DFT results

| Compound | Space group | Case | Theory | Remark | Result |
|---|---|---|---|---|---|
| Mo3Al | Pm-3n | Mn on Mo's site | RPBE on r2SCAN geometries | - | atomic magnetic moment of manganese 1.74 μ_B |
| HfS2 (P-3m1) with Re on 11.1% of the Hf sites (1.7×10²¹ cm⁻³) | - | bulk layered crystal, periodic array of neutral dopants, at the undoped r2SCAN+rVV10 lattice, no spin-orbit coupling | TASK on r2SCAN+rVV10 geometries | not checked against measurements | CB group velocity divided by that of the pristine host, corrected for supercell folding and taken at the level one electron per impurity atom would reach 0.94; retained spectral weight (unfolded conduction band, at the level for 1 electron/dopant) 73 %; fraction of conduction-band weight on rhenium at the level one electron per dopant would fill to 24 %; projected weight of the undoped conduction band on the atom to be replaced, at the level one electron per dopant would reach 8.4 % |
| amorphous multicomponent oxide with In, Ga and Zn cations in a mole ratio of 1:3:6 | - | O atom (bonded to 1 Ga and 3 Zn at 1.86 to 2.07 Å), quenched sample no. 6, free of defects | r²SCAN | such values missed their lab check; a learned potential made the glass | C_Q(¹⁷O) -2.20 MHz; quadrupolar asymmetry parameter ηQ 0.88 |
| indium-doped, cation-deficient Zn0.67Mg0.33O, hexagonal BN-like polymorph with planarity enforced, 4.17% dopant and 2.08% compensating vacancies on cation sites | - | zero stress, one Zn29Mg16In2O48 special quasirandom structure (SQS) | HSE06 on r2SCAN+rVV10 geometries | this method missed its lab check | calculated electronic band gap (counting any defect levels) 2.99 eV |
| the gas-phase protolysis ZrF4 + HN(CH3)2 → Zr(N(CH3)2)F3 + HF | - | - | ωB97X-D3(BJ) | - | ΔSr(T = 298 K, P = 1 bar) -2.6 J/(mol K); change in zero-point energy on reaction -9.8 kJ/mol |
| unsupported (100) nanosheet comprising 6 cationic layers of antipolar Pbca-ZrO2 | - | top and bottom surfaces each with 1 O swapped for as many NH per 27 Å², Miller indices of the 10.1 × 5.3 × 5.1 Å cell | r2SCAN on r2SCAN+rVV10 geometries | not checked against measurements; the bare film is only metastable | substitution energy relative to the clean slab, per O replaced by NH, with NH3 as reactant and H2O as by-product (negative if exothermic) 1.244 eV |
| CH2 coadsorbed with acac on Ir(111) (acac preadsorbed at 3.1 nm⁻²) | - | 1.61 nm² cell, acac: acetylacetonate | rev-vdW-DF2 | this method missed its lab check on clean surfaces; the layer rearranges into a lower form than its reference; the layer has a lower arrangement that the search missed; the search may have missed a lower arrangement of the layer | formation energy relative to CH4(g) and H2(g) 0.98 eV |
| Ta4N5 (tantalum nitride) | I4/m | point defect Ti_i | r²SCAN | not checked against measurements | heat of solution of Ti from bulk titanium -1.13 eV |
| near-interface Si-O bond in monoclinic HfO2(001) on a-SiO2 | - | 0.6 Å into the amorphous SiO2 from interface 1, total charge 0, reaction: Si-O + a free H atom → Si• + H-O | HSE06 | one path at one site in one model; the bonds that change differ from those named; the path may cross electronic states; not checked against measurements | ETS relative to the isolated neutral site and a free H atom 0.60 eV |
| reaction Mo(N(CH3)2)4* → Mo(CH3NCH2)(N(CH3)2)3* + H* on Si-terminated tetragonal MoSi2(112) | - | - | rev-vdW-DF2 | this method puts whole depositions too far uphill | reaction energy for separately adsorbed reactants and products -0.29 eV |
| HCl dissociation (HCl* → Cl* + H*) on Al/Rh-terminated RhAl(110) carrying 6.9 preadsorbed Cl per square nanometre | - | surface cell area 1.01 nm² | rev-vdW-DF2 | not checked against measurements; an adsorbed state may be short-lived | reaction energy for separately adsorbed reactants and products -0.85 eV |
| Rh | Fm-3m | cleavage through a sheet of Mn on Rh sites in the (111) plane, 4.0 Mn per nm² or 1 per 4 primitive cells of the plane, neutral cell, cut between atomic planes 2.19 Å apart | PBEsol on rescaled r2SCAN geometries | the same calculation in r2SCAN missed its lab check | E_seg per Mn atom (bulk → relaxed cleavage surface, negative values weaken cohesion) 0.00 eV; change in relaxed work of separation ΔW_sep/W_sep,0 relative to the pure crystal 0.0 % |
| initially bare Cu(111), then modified (added Br: 6.1 per nm²) | - | recoil ejection of CuBr from the surface, kick along the outward normal to the group CuBr as a whole with ligands that it shared with its neighbours, which has 9 Cu-Cu and 2 Br-Cu bonds to the surface and whose Cu lies 2.03 Å below the highest atom, 0.66 nm² cell at 0 K, one trajectory after a recoil of 6.232 eV | r2SCAN molecular dynamics | - | PE gain (t = 160.56 fs) 3.83 eV; PE gain (t = 195.42 fs) 3.88 eV; PE gain (t = 228.86 fs) 4.01 eV; PE gain (t = 269.75 fs) 4.27 eV; PE gain (t = 311.6 fs) 4.43 eV; PE gain (t = 371.39 fs) 4.83 eV |
| gas-phase dissociative ionization e⁻ + NbCl5(PMe3) → NbCl4(PMe3) + Cl⁺ + 2 e⁻ | - | - | r2SCAN-D4//ωB97X-D3(BJ) | not checked against measurements | thermodynamic threshold (T = 0 K) 16.20 eV |
| silicon-rich hydrogenated amorphous silicon nitride (SiN:H) with 13% H (modelled as Si52N56H16) | - | one He atom, at one cell's lowest site, centred 2.15 Å from the nearest atom of the undisturbed glass, closest contact He to H 2.19 Å | rev-vdW-DF2 on r2SCAN+rVV10 geometries | not checked against measurements; the glass is a bond-switching model | insertion energy (from the gas phase, negative when bound) 0.00 eV |
| zinc-blende SiGe | F-43m | interstitial W, an ordered alloy, charge +1, spin 1/2, about C3v symmetry, nucleus: W with 4 Si at 2.44 to 2.52 Å and 6 Ge at 2.79 to 2.87 Å, part of the defect and with the most spin | DD-PBE0 on HSE06 geometries | sensitive to the k-mesh | Voronoi spin population of the atom 0.262 electrons |
| NiAl intermetallic | Pm-3m | random substitution of aluminum by sulfur, Al-site fraction 6%, overall site fraction 2.8/100 | PBEsol | - | ρ_calc 6.08 g/cm³; volume change relative to the perfect crystal with the same number of lattice sites (uncertainty at least 0.5 percentage points) 0.7 % |
| polar orthorhombic (Pca21) ZrO2 with Ti on 12.5% of the cation sites | - | (001) film at 0% biaxial strain, one quasi-random Zr28Ti4O64 cell, uniform polarization reversal with oxygen crossing the cation planes, through Pbcm | r2SCAN+rVV10 | - | average relative displacement of anions and cations on polarization reversal 0.732 angstrom; effective anion charge averaged over the switching path -2.03 e |
| [Sc(H3SiO4)2(H2O)4]⁺ dissolved in water | - | octahedral, singlet, ligand bound by 2 O, protonated at O ×6; ligand, in any protonation state: silicate | B3LYP-D4/C-PCM with no outer waters | - | O-H bond distance (most positive H) 0.971 angstrom; ZPE correction 504.8 kJ/mol; coordination number of Sc 6 |
| the gas-phase dissociative ionization e⁻ + BH2(SMe) → BH2 + SMe⁺ (rearranged) + 2 e⁻ | - | - | PBE0-D3(BJ)//ωB97X-D3(BJ) | not checked against measurements | thermodynamic threshold (T = 0 K) 12.72 eV |
| vacancy-compensated Ba-doped Pca2₁ Hf0.5Zr0.5O2, Ba on 3.12% of cation sites and vacancies on 1.56% of O sites | - | film constrained in plane to the (001) net of the polar phase, biaxially strained by +2%, own lowest-energy orientation, alloy modeled by one Zr16Hf15BaO63 SQS | r2SCAN+rVV10 | - | mean qB(Ba) 1.54 e; mean qB(Hf) 2.73 e; mean qB(Zr) 2.68 e; mean qB(O) -1.35 e |
| bare (0001)-oriented cobalt surface | - | ordered monolayer of the phosphonic acid C12H24F3O3P (R-PO(OH)2 → RPO3H* + ½ H2, R = 12,12,12-trifluorododecyl), 3.17 molecules per square nanometre, with 1 in the computational cell | r2SCAN+rVV10 on rev-vdW-DF2 geometries | not checked against measurements; uncertain by about 0.2 μB | Δμ_spin of the ferromagnetic slab (coated − uncoated) 0.4 μB per molecule |
| Ge on Si's site near the interface of pseudomorphic Si0.5Ge0.5 on Si(001) | - | 0.7 Å from interface 1 into the Si, bonds to 1 Ge and 3 Si | HSE06 | one site in one model; shallow levels aren't counted | defect charge q stable over the whole Si0.5Ge0.5 bandgap 0.00 e |
| Ge | Fd-3m | Au_Ge at the perfect screw dislocation, Burgers vector 1/2⟨110⟩, line along ⟨110⟩, core structure: glide set, reconstructed with a double period, one defect per 16.1 Å of line | r²SCAN | not checked against measurements | charge transition level ε(0/-1) at the dislocation core, relative to the bulk VBM 0.10 eV; (+1/0) transition level above the bulk valence band maximum for the defect in bulk material 0.05 eV; (0/-1) transition level above the bulk valence band maximum for the defect in bulk material 0.14 eV |